Calculated properties

NaCl-type MgSe was studied in DFT (PBEsol), where its atomic volume equals 20.2 A^3/atom.
GaClBr2 [P1, triclinic] was studied in r²SCAN+D3(BJ), where its atomic volume equals 26.4 A^3/atom.
Within PET-OMAD-S (machine-learned potential), Mg3MoP4 [Pmn21] is found to have an atomic volume of 23.5 A^3/atom.
Ti2Rh6B [Fm-3m, cubic] was studied in r2SCAN meta-GGA, where its atomic volume equals 13.4 A^3/atom.
Mg4PdGa [I422, tetragonal] was studied in PET-OMat-S (machine-learned potential), where its atomic volume equals 19.6 A^3/atom.
ordered Ba0.5Sr0.5Zn2 [Immm, orthorhombic] was studied in SG4, where its atomic volume equals 25.6 A^3/atom.
AgYAl4 [Immm, orthorhombic] was studied in DFT (PBEsol), where its atomic volume equals 18.9 A^3/atom.
MgRh5 [P-62m, hexagonal] was studied in HSEsol, where its atomic volume equals 13.5 A^3/atom.
BaSrSc4In2Ga2 [Amm2, orthorhombic] was studied in HISS, where its atomic volume equals 28.5 A^3/atom.
Within r²SCAN+rVV10, CuNi3 [Fmmm, orthorhombic] is found to have an atomic volume of 10.6 A^3/atom.
Within DFT-LDA, LuTlTe2 [R-3m, rhombohedral] is found to have an atomic volume of 30.5 A^3/atom.
Within DFT-LDA, Cs2Cd2SSe2 [C2/m, monoclinic] (+2% biaxial strain in the (100) plane) is found to have an atomic volume of 32.1 A^3/atom.
Within r2SCAN meta-GGA, W4AlC [I422, tetragonal] is found to have an atomic volume of 13.5 A^3/atom.
BeS [P-3m1] was studied in rVV10, where its atomic volume equals 15.9 A^3/atom.
SrCaZn [P4/nmm, tetragonal] was studied in HSE06 hybrid DFT, where its atomic volume equals 36.3 A^3/atom.
Rb4ClBr3 [Pm-3m] (+2.4% uniaxial strain along [110]) was studied in PET-MAD-S 1.6+D3(BJ) (machine-learned potential), where its atomic volume equals 39.6 A^3/atom.